Simulation summary

When the 3C-SiC–Al<sub>0.5</sub>Ti<sub>0.5</sub>O<sub>1.5</sub>N<sub>0.17</sub> interface is calculated with r²SCAN with hybrid band edges (remark: a learned potential made the glass; this method failed its lab check), the electron tunneling barrier is 0.93 eV and the hole tunneling barrier is 1.72 eV. We ran r²SCAN with HSE06 band edges on Ir on N-terminated diamond(001) (remark: this method failed its lab check) and found that its Schottky barrier Φ<sub>n</sub> is 3.24 eV and its Schottky barrier Φ<sub>p</sub> is 2.06 eV. When orthorhombic HfTe<sub>5</sub> (010) deposited on M'-type GdTaO<sub>4</sub> (010) is calculated with r²SCAN+rVV10 with HSE06 band edges (remark: this method failed a lab check: a barrier's change between two metals on one substrate; 4f levels left out), the Schottky barrier Φ<sub>n</sub> is 2.07 eV and the Schottky barrier Φ<sub>p</sub> is 3.53 eV. We ran r²SCAN with HSE06 band edges on the La<sub>2</sub>Ni<sub>3</sub>/ZnO (10-10) contact (remark: this method failed its lab check) and found that its Schottky barrier Φ<sub>n</sub> is -0.36 eV and its Schottky barrier Φ<sub>p</sub> is 2.86 eV. We ran r²SCAN+rVV10 with HSE06 band edges on orthorhombic TiGe<sub>2</sub> (111) deposited on β-BaO<sub>2</sub>H<sub>2</sub> (10-1) (remark: this method failed a lab check: a barrier's change between two metals on one substrate) and found that its Schottky barrier Φ<sub>n</sub> is 2.66 eV and its Schottky barrier Φ<sub>p</sub> is 3.82 eV. When cubic ScPt<sub>3</sub> (100) deposited on tetragonal Ca<sub>4</sub>As<sub>2</sub>O (001) is calculated with r²SCAN+rVV10 with HSE06 band edges (remark: this method failed a lab check: a barrier's change between two metals on one substrate), the Schottky barrier Φ<sub>n</sub> is 0.63 eV and the Schottky barrier Φ<sub>p</sub> is 1.23 eV. We ran r²SCAN+rVV10 with HSE06 band edges on Rh(111) on LaAlO3(10−10) (rhombohedral perovskite structure) and found that its Schottky barrier Φ<sub>n</sub> is 2.44 eV. When Ca3Au on GaN(10-10) is calculated with r²SCAN with HSE06 band edges (remark: this method failed its lab check), the Schottky barrier Φ<sub>n</sub> is 1.03 eV and the Schottky barrier Φ<sub>p</sub> is 2.12 eV. We ran r²SCAN with HSE06 band edges on the FeNi<sub>3</sub>/diamond (100) contact (remark: this method failed its lab check) and found that its Schottky barrier Φ<sub>n</sub> is 4.47 eV and its Schottky barrier Φ<sub>p</sub> is 0.83 eV. We ran r²SCAN+rVV10 with HSE06 band edges on monoclinic Ta<sub>2</sub>Te<sub>3</sub> (20-1) deposited on monoclinic Ba<sub>3</sub>As<sub>14</sub> (010) (remark: this method failed a lab check: a barrier's change between two metals on one substrate) and found that its Schottky barrier Φ<sub>n</sub> is 0.51 eV and its Schottky barrier Φ<sub>p</sub> is 1.25 eV. We ran r²SCAN with HSE06 band edges on the TiSi<sub>2</sub>/H-terminated diamond (100) contact (remark: this method failed its lab check) and found that its Schottky barrier Φ<sub>n</sub> is 4.96 eV and its Schottky barrier Φ<sub>p</sub> is 0.34 eV. When the Fe2B (101)/K2PtCl4 (111) contact is calculated with r²SCAN+rVV10 with HSE06 band edges (remark: this method failed a lab check: a barrier's change between two metals on one substrate), the Schottky barrier Φ<sub>n</sub> is 0.55 eV and the Schottky barrier Φ<sub>p</sub> is 2.52 eV. When the Ta/α-Ga<sub>2</sub>O<sub>3</sub> (0001) contact is calculated with r²SCAN with HSE06 band edges (remark: this method failed its lab check), the Schottky barrier Φ<sub>n</sub> is 0.77 eV and the Schottky barrier Φ<sub>p</sub> is 3.85 eV. When Fm-3m Pd(100) on Ia-3d Y3Al5O12(100) is calculated with r²SCAN+rVV10 with HSE06 band edges (remark: this method failed a lab check: a barrier's change between two metals on one substrate), the Schottky barrier Φ<sub>n</sub> is 2.96 eV and the Schottky barrier Φ<sub>p</sub> is 3.28 eV. When the Fe<sub>2</sub>CuGe<sub>2</sub>/AlN (000-1) contact is calculated with r²SCAN with HSE06 band edges (remark: this method failed its lab check), the Schottky barrier Φ<sub>n</sub> is 2.79 eV and the Schottky barrier Φ<sub>p</sub> is 2.82 eV. When Pd2As on Ge(110) is calculated with r²SCAN with HSE06 band edges (remark: this method failed its lab check), the Schottky barrier Φ<sub>n</sub> is 0.62 eV and the Schottky barrier Φ<sub>p</sub> is 0.04 eV. We ran r²SCAN+rVV10 with HSE06 band edges on rhombohedral PdCoO<sub>2</sub> (01-15) deposited on α-GaGeTe (0001) (remark: this method failed a lab check: a barrier's change between two metals on one substrate) and found that its Schottky barrier Φ<sub>n</sub> is 0.47 eV and its Schottky barrier Φ<sub>p</sub> is 0.33 eV. When TiAl (101) on a rock salt-type ScN (001) substrate is calculated with r²SCAN+rVV10 with HSE06 band edges, the Schottky barrier Φ<sub>n</sub> is -0.50 eV. We ran r²SCAN+rVV10 with HSE06 band edges on I4/m Ti5Se4(100) on F-43m GaSb(110) (remark: this method failed a lab check: a barrier's change between two metals on one substrate) and found that its Schottky barrier Φ<sub>n</sub> is 0.74 eV and its Schottky barrier Φ<sub>p</sub> is -0.12 eV. We ran r²SCAN+rVV10 with HSE06 band edges on cubic Fe (100) deposited on cubic SrTe (100) (remark: this method failed a lab check: a barrier's change between two metals on one substrate) and found that its Schottky barrier Φ<sub>n</sub> is 0.38 eV and its Schottky barrier Φ<sub>p</sub> is 1.81 eV. When the NiGe/diamond (111) contact is calculated with r²SCAN with HSE06 band edges (remark: this method failed its lab check), the Schottky barrier Φ<sub>n</sub> is 4.33 eV and the Schottky barrier Φ<sub>p</sub> is 0.96 eV. When the WC/N-terminated diamond (111) contact is calculated with r²SCAN with HSE06 band edges (remark: this method failed its lab check), the Schottky barrier Φ<sub>n</sub> is 3.27 eV and the Schottky barrier Φ<sub>p</sub> is 2.03 eV. When the V<sub>3</sub>Pt/c-BN (110) contact is calculated with r²SCAN with HSE06 band edges (remark: this method failed its lab check), the Schottky barrier Φ<sub>n</sub> is 2.93 eV and the Schottky barrier Φ<sub>p</sub> is 2.85 eV. We ran r²SCAN with HSE06 band edges on the YNi<sub>5</sub>/AlGaN<sub>2</sub> (0001) contact (remark: this method failed its lab check) and found that its Schottky barrier Φ<sub>n</sub> is 2.22 eV and its Schottky barrier Φ<sub>p</sub> is 1.96 eV.